Calculated properties

Q: What does r²SCAN+rVV10 give for CrNbI6 (P-31m)?
A: The net moment is 0.62 μB/atom.

Task: estimate the r²SCAN+U result for ordered W0.5Mo0.5F3 (P4/mmm).
Answer: net moment 0.00 μB/atom

Q: What does r2SCAN give for Ca2PtAu (P4/mmm)?
A: The net moment is 0.00 μB/atom.

Task: estimate the PBE result for germania (F222).
Answer: net moment 0.00 μB/atom

Task: estimate the r²SCAN+U result for MnPuF6 (Cmcm) (remark: the magnetic order is undecided).
Answer: net moment 1.12 μB/atom

Task: estimate the r2SCAN result for KFeTi2Se5 (P21/m).
Answer: net moment 0.00 μB/atom

Task: estimate the PBE result for V3SiB4 (Pmmm).
Answer: net moment 0.00 μB/atom

Q: What does r2SCAN give for Co5(PO4)3 (P1)?
A: The net moment is 0.00 μB/atom.

Q: What does r2SCAN give for Re2Pt (Pnma)?
A: The net moment is 0.00 μB/atom.

Task: estimate the r2SCAN result for NaY3Zn2Bi4 (P63/mmc).
Answer: net moment 0.00 μB/atom

Q: What does r²SCAN+rVV10 give for Hf4TaNb3O18 (P1)?
A: The net moment is 0.00 μB/atom.

Task: estimate the PBE result for Si2O3I2 (Cm).
Answer: net moment 0.00 μB/atom

Task: estimate the r2SCAN result for YIr2In7 (I4/mmm).
Answer: net moment 0.00 μB/atom

Task: estimate the r²SCAN+U result for FeScIrO6 (P42nm).
Answer: net moment 0.22 μB/atom

Q: What does PBE give for Li3Si (Fm-3m)?
A: The net moment is 0.00 μB/atom.

Q: What does r2SCAN give for Zr2Ni3Ge (P63/mmc)?
A: The net moment is 0.00 μB/atom.

Q: What does r2SCAN give for strontium azide (I4/mcm)?
A: The net moment is 0.00 μB/atom.

Task: estimate the PBE result for HoPt3 (Pm-3m) (remark: 4f moments left out).
Answer: net moment 0.00 μB/atom

Task: estimate the r2SCAN result for NaCo3Se6 (P-31m).
Answer: net moment 0.00 μB/atom

Task: estimate the PBE result for Tl2Sr2Se3 (R-3m).
Answer: net moment 0.00 μB/atom

Task: estimate the r2SCAN result for Cr7Se9Cl3 (P1).
Answer: net moment 1.11 μB/atom

Task: estimate the HSEsol result for Li4Ba3As4 (Immm).
Answer: net moment 0.00 μB/atom

Q: What does PBE give for MgCr2O7 (C2)?
A: The net moment is 0.00 μB/atom.

Task: estimate the optB86b-vdW result for LiHCl2 (Cm).
Answer: net moment 0.00 μB/atom